{"formula": "reduced-density amorphous InGaZnO4 (ρ = 5.24 g cm⁻³)", "case": "Zn atom (bonded to 4 O; 3.52 Å from the defect) at interstitial H (charge -1; as H on metal; nearest metals In at 1.8 Å, In at 2.9 Å, Zn at 3.3 Å, In at 3.4 Å and Zn at 3.5 Å)", "xc": "r2SCAN meta-GGA", "remark": "such values missed their lab check; a learned potential made the glass; usually not the lowest form at this charge", "quadrupole coupling C_Q of ⁶⁷Zn [MHz]": 22.8, "field-gradient asymmetry η": 0.08}